Formula  Case  Functional  Remark  Result
amorphous SiO₂ surface bearing 4.1 OH per square nanometer  etch step (*O)SiF3 + PF3(g) → *OPF2 + SiF4(g) (PF3 breaking the last Si-O back bond; once the site has reacted with 2 HF), Si center with bond distances of 1.56, 1.57 and 1.57 Å to F and 1.60 Å to O before reaction, 1.60 Å bond cleaved, 1.45 nm² simulation cell  RPBE//r2SCAN+rVV10  r2SCAN+rVV10 missed its lab check on barriers; a higher saddle may lie on the way; one patch of a glass that a learned potential made; one site of one small amorphous model; the surface is metastable, as it has a lower form  activation barrier (from the adsorbed state) 1.77 eV; transition-state energy (relative to the separated reactants) 2.08 eV; reverse barrier (from the adsorbed products) 1.44 eV; overall barrier (largest rise from any state to a later one, desorption included) 2.08 eV
otherwise clean Si(001)-2×1 with one Ge atom occupying the closest equivalent top site that is not bonded to the site  reaction PH2* → PH* + H* (decomposition of an adsorbed fragment; the group's H moves to a surface Si atom that is two bonds from its site, and its P atom bonds to a surface Ge atom that is two bonds from its site) at the two atoms of one dimer (Si-PH2 and Si-H), 2.36 nm² supercell  RPBE//r2SCAN+rVV10  r2SCAN+rVV10 missed its lab check on barriers; a bare dimer is flat rather than buckled in some state; a spin crossing wasn't calculated  activation barrier 1.01 eV